First-principles data

* Co(0001) whose terrace holds 1.2 F atoms per nm², etch step *CoF + *F → CoF2(g) (the Co is an adatom, and takes F from the terrace), surface area of 0.84 nm² per cell: RPBE//r2SCAN+rVV10 (remark: not checked against measurements; its electronic state is in doubt; the initial surface has a lower form; the open-shell product is less sure) energy change of reaction through to fully separated products 1.72 eV
* wurtzite AlN (space group P63mc), Y on Al's site next to interstitial H, charge 0, spin 1/2, about Cs symmetry, nucleus: Y with 1 H at 2.15 Å and 5 N at 2.16 to 2.90 Å, part of the defect, 2.15 Å from the atom with the most spin: r2SCAN on HSE06 geometries (remark: this charge is never the stable one; the isotropic part lacks core polarization) isotropic part of the ⁸⁹Y hyperfine tensor 3.67 MHz, anisotropic ⁸⁹Y hyperfine parameter b (A∥ = a + 2b) -6.52 MHz
* ordered Mg0.5Zn0.5Se (space group P-4m2), As(Zn) defect, atomically ordered alloy: DD-RSH-CAM ε(+1/+2) − E_v 0.78 eV, E_c − ε(+1/+2) 2.97 eV, ε(0/+1) − E_v 2.30 eV, E_c − ε(0/+1) 1.45 eV, ε(−1/0) − E_v 2.80 eV, E_c − ε(−1/0) 0.95 eV
* hydroxylated rutile SnO2(110) with 4.7 terminal OH and 4.7 bridging OH per nm², with GeH4 adsorbed, undissociated, 0.78 molecules/nm²: r2SCAN+rVV10 shortest adsorbate-surface Ge(ads)···O(surf) contact (non-bonded) 3.19 Å, largest adsorption-induced change in Ge-H bond length 0.005 Å
* Hf_1 on Ag(100): transition-state theory on RPBE with r2SCAN+rVV10's prefactor (remark: the same calculation in r2SCAN+rVV10 missed its lab check on barriers; the prefactor is assumed, and may be tenfold off; only a scale, as the barrier is under 3 kT) site-exchange rate per path with a top-layer atom, 400 °C 1.6e+11 s⁻¹
* Si-doped Zn2SnO4 (P4122), 6.25% Si_Zn, 1.5×10²¹ cm⁻³, periodically repeated neutral dopants, site with 4 O neighbors and point symmetry 2, r2SCAN lattice constants of the pristine host, no SOC: LAK on r2SCAN geometries (remark: not checked against measurements; another form is close in energy, and other methods may prefer it) height of the Fermi level above the conduction band bottom 1.866 eV
* reaction TiCpCl3* → Ti(cyclo[CCHCHCHCH])Cl3* + H* on Si-terminated C54-TiSi2(111) precovered with 8.8 Si per nm², in-plane cell area 1.36 nm²: r2SCAN+rVV10//rev-vdW-DF2 (remark: the same calculation in rev-vdW-DF2 missed its lab check on clean surfaces' barriers; the barrier may be far too high, as the top wasn't joined to the reactant; no saddle, as the path falls straight to the products) forward barrier on the proposed reaction coordinate, measured from the adsorbed reactant 1.03 eV, E_max(proposed path) − E(gas-phase reactant) 0.44 eV
* SiH4(ads) → SiH3(ads) + H(ads) on NiSi2(111) (Si termination, Si precoverage 15.6 nm⁻²), in-plane cell area 1.15 nm²: rev-vdW-DF2 Si-H separation at the saddle point for the dissociating bond 1.77 Å, rigid-slab imaginary frequency at the first-order saddle point, given as a positive number 547 cm⁻¹, Bader charge on the adsorbate in the transition state (net) -0.24 e, zero-point energy correction to the forward activation energy -0.09 eV
* polar orthorhombic Hf0.5Zr0.5O2 whose cation sites are 6.25% Al and 3.12% Ti, with 1.56% of the O sites vacant to compensate, cell and ions relaxed to zero stress, single Zr15Hf14Al2TiO63 SQS cell: r2SCAN+rVV10 cell volume normalized per cation site 33.14 Å^3, mean anion polar displacement (fluorite reference) 0.229 Å
* zinc selenide, V(Se) defect, total magnetic moment 0 μB for q = +2 and 1 μB for q = +1: HISS (remark: one charge is never the lowest (negative U)) generalized coordinate change ΔQ, charge states +2/+1 7.75 amu^½ Å, largest atomic displacement between the +2 and +1 charge states 0.75 Å
* GaAl3P4 (space group P-43m), Be on Ga's site, an ordered alloy: r2SCAN with HSE06 band edges (remark: this method missed its lab check) upper limit of the stable charge-state range 0.00 e, lowest stable net charge -1 e
* iridium monosilicide (space group Pnma), vacancy-mediated migration of silver, replacing iridium, paired with an iridium vacancy, b the shortest and c the longest axis: optB86b-vdW on r2SCAN geometries (remark: not checked against measurements) solute–vacancy binding energy (positive = attractive) 0.05 eV
* Rh2Si (space group Pnma), N substituting for Si in an off-center position: PBEsol (remark: not checked against measurements) ΔE_f relative to the most stable N site (Si-rich limit set by E_f = 0 for a native defect) 2.12 eV
* gaseous ZrMeF2, name: difluoro(methyl)zirconium: G0W0@ωB97X-D3(BJ)//ωB97X-D3(BJ) (remark: not checked against measurements) E_B of occupied level 7 (numbered from the HOMO, degenerate levels grouped) 15.7 eV, E_B of occupied level 8 (numbered from the HOMO, degenerate levels grouped) 21.9 eV, E_B of occupied level 9 (numbered from the HOMO, degenerate levels grouped) 34.1 eV, E_B of occupied level 10 (numbered from the HOMO, degenerate levels grouped) 35.1 eV, E_B of occupied level 11 (numbered from the HOMO, degenerate levels grouped) 37.3 eV, E_B of occupied level 12 (numbered from the HOMO, degenerate levels grouped) 38.2 eV
* monoclinic hafnium oxide (space group P21/c), nearest-neighbor Ti(Hf)–Zr(Hf) pair, charge -2, spin 1, about C1 symmetry, nucleus: Ti with 7 O at 2.14 to 2.34 Å, part of the defect and with the most spin: HSE06 (remark: not checked against measurements) quadrupole coupling constant eQV_zz/h for titanium-47 -20.7 MHz, asymmetry of the EFG tensor 0.80
* amorphous Ga-Zn oxide (Ga:Zn = 1:1), Zn atom (with a share of the trapped electrons; neighbours O at 2.03, 2.09 and 2.36 Å; nearest metal Zn at 2.40 Å; 2.82 Å from the defect) at an O vacancy holding one H (charge -1; as H on metal; the missing O was bonded to 2 Ga and 2 Zn; nearest metals Ga at 1.7 Å, Zn at 2.1 Å, Ga at 2.3 Å, Zn at 2.4 Å and Zn at 2.8 Å): r2SCAN ΔSCF (remark: not checked against measurements; a learned potential made the glass; it may ionize in a larger cell; metals trap two of the electrons; without the cell's charged background, about 0.2 eV higher per unit of positive charge) ΔE_B(Zn 2p) with respect to the pristine-film Zn average -0.18 eV